DFT results

Within r2SCAN, Ca3Al2As4 in C2/c (at 600 K) is found to have a 50% quantile of the κL-weighted phonon frequency distribution of 48 1/cm and a 90% quantile of the κL-weighted phonon frequency distribution of 168 1/cm.